First-principles data

ZnHg2Te3 (P1), Sb incorporated on the Te sublattice (Sb_Te) (site 3 of 6), 1 in 12 / PET-OMAD-S (machine-learned potential) / energy of substitution: 0.9 eV
cubic perovskite CdCsF3 (Pm-3m), In incorporated on the Cd sublattice (In_Cd), 1 in 8 / PBE / energy of substitution: 0.4 eV